Task: estimate the r2SCAN+rVV10 result for the reaction HfCp(OMe)3 → C8H13HfO3* + H* (by C-H scission; HfCp(OMe)3 = (cyclopentadienyl)trimethoxohafnium) at a full inhibitor layer of aniline (bound by aniline → C6H6N* + ½ H2; 2.0 per nm²) on bare W(110) (1.48 nm² cell) (remark: not checked against measurements).
Answer: transition-state energy (relative to the separated reactants) -0.48 eV, activation barrier (from the adsorbed state) 0.64 eV, shift of the transition-state energy by the inhibitor (inhibited less uninhibited surface, each at its best site) 2.81 eV and reaction energy (from the separated reactants to the adsorbed products) -1.32 eV

Q: What does r2SCAN+rVV10 give for the reaction Hf(MeCp)2Me(OMe) → Hf(MeCp)2Me* + OMe* (Hf(MeCp)2Me(OMe) = methoxo(methyl)bis(methylcyclopentadienyl)hafnium) on bare Mo(110) surface (A = 1.12 nm² per cell) (remark: this method missed its lab check on barriers; a higher saddle may lie on the way; crowded by its periodic images)?
A: The transition-state energy (relative to the separated reactants) is -2.16 eV.

Q: What does ωB97M-V//r2SCAN+rVV10 give for the reaction [C5H13O2Si]* + Ru(dmbd)(CO)3 → [C5H13O2Si]Ru(dmbd)(CO)2* + CO (Ru(dmbd)(CO)3 = tricarbonyl(2,3-dimethylbutadiene)ruthenium) at a full inhibitor layer of trimethoxy(propyl)silane (bound by Si(nPr)(OMe)3 + H* → SiC5H13O2* + CH4O; 2.8 per nm²), less one molecule per cell, on a-SiO$_2$ slab with 4.1 surface OH per nm² (A = 1.45 nm² per cell) (remark: not checked against measurements; an unconfirmed saddle; one patch of a glass that a learned potential made; the slab has a lower form)?
A: The transition-state energy (relative to the separated reactants) is 1.01 eV and the activation barrier (from the adsorbed state) is 1.93 eV.

Q: What does rev-vdW-DF2//r2SCAN+rVV10 give for the reaction N-H* + Ru(EtCp)2 → N-Ru(EtCp)* + EtCpH (Ru(EtCp)2 = bis(ethylcyclopentadienyl)ruthenium) at a full inhibitor layer of CF3COOH (bound by CF3COOH + NH2* → C2O2F3* + NH3; 3.4 per nm²) on amorphous Si3N4 with 4.3 NH2 and 4.3 NH per nm² (1.16 nm² cell) (remark: not checked against measurements; its edge-sharing tetrahedra may be unusually reactive; one patch of a glass that a learned potential made; the slab has a lower form)?
A: The transition-state energy (relative to the separated reactants) is 3.53 eV, the activation barrier (from the adsorbed state) is 4.10 eV, the shift of the transition-state energy by the inhibitor (inhibited less uninhibited surface, each at its best site) is 1.91 eV, the reaction energy (from the separated reactants to the adsorbed products) is 2.35 eV and the reaction energy (from the separated reactants to the separated products) is 2.55 eV.

Task: estimate the r2SCAN+rVV10 result for the reaction Ru(tmm)(CO)3 → C7H5O3Ru* + H* (by C-H scission; Ru(tmm)(CO)3 = tricarbonyl(trimethylenemethane)ruthenium) at a full inhibitor layer of butanal (bound by butanal → C4H7O* + ½ H2; 3.8 per nm²) on bare Ru(0001) surface (A = 1.57 nm² per cell) (remark: not checked against measurements; the inhibitors move aside, over an unknown barrier).
Answer: transition-state energy (relative to the separated reactants) 0.52 eV, activation barrier (from the adsorbed state) 1.13 eV, shift of the transition-state energy by the inhibitor (inhibited less uninhibited surface, each at its best site) 4.15 eV and reaction energy (from the separated reactants to the adsorbed products) -0.15 eV

Q: What does HSE06-D3(BJ)//r2SCAN+rVV10 give for the reaction [CH3O3S]* + Mo(CO)6 → [CH3O3S]Mo(CO)5* + CO at a full inhibitor layer of methanesulfonic acid (bound by MeSO3H + OH* → CH3SO3* + H2O; 3.6 per nm²) on a-Al$_2$O$_3$ slab with 7.2 surface OH per nm² (A = 1.11 nm² per cell) (remark: not checked against measurements; one patch of a glass that a learned potential made; the slab has a lower form)?
A: The transition-state energy (relative to the separated reactants) is 0.89 eV, the activation barrier (from the adsorbed state) is 1.44 eV, the reaction energy (from the separated reactants to the adsorbed products) is 0.39 eV and the reaction energy (from the separated reactants to the separated products) is 0.63 eV.

Q: What does r2SCAN+rVV10 give for the reaction MoF6 → MoF5* + F* at a full inhibitor layer of acetic acid (bound by AcOH → C2H3O2* + ½ H2; 5.6 per nm²) on clean TiN(100) (A = 1.78 nm² per cell) (remark: not checked against measurements; from a constrained structure, not a true saddle; the inhibitors move aside, over an unknown barrier; the top may be a constrained point on the way into the layer)?
A: The transition-state energy (relative to the separated reactants) is -0.62 eV and the shift of the transition-state energy by the inhibitor (inhibited less uninhibited surface, each at its best site) is 3.95 eV.

Q: What does HSE06-D3(BJ)//r2SCAN+rVV10 give for the reaction O-H* + HfCp(OMe)3 → O-Hf(C5H5)(OMe)2* + MeOH (HfCp(OMe)3 = (cyclopentadienyl)trimethoxohafnium) at a full inhibitor layer of bis(dimethylamino)dimethylsilane (bound by SiMe2(NMe2)2 + H* → SiC4H12N* + C2H7N; 1.7 per nm²) on a-HfO$_2$ slab with 6.7 surface OH per nm² (A = 1.19 nm² per cell) (remark: not checked against measurements; includes a rearrangement of the surface; one patch of a glass that a learned potential made; the top may be a constrained point on the way into the layer)?
A: The transition-state energy (relative to the separated reactants) is -0.14 eV and the shift of the transition-state energy by the inhibitor (inhibited less uninhibited surface, each at its best site) is 1.80 eV.

Task: estimate the rev-vdW-DF2 on r2SCAN+rVV10 geometries result for the reaction Si-O + H2 → Si-H + H-O of one molecule with one Si-O bond in BPSG with an atomic ratio B:P:Si = 3:2:14 (modeled as Si$_{28}$B$_6$P$_4$O$_{75}$) (at a typical Si–O–Si linkage of 143°, breaking bond 1.62 Å, target Si bonded to 4 O, leaving O to 2 Si) (remark: barely checked against measurements; the glass is a bond-switching model; probably about 0.2 eV too low, to judge by coupled cluster on molecules; a higher saddle may lie on the way).
Answer: transition-state energy (relative to the free gas and the empty glass) 2.68 eV and activation barrier (from the molecule's lowest state beside the bond) 2.64 eV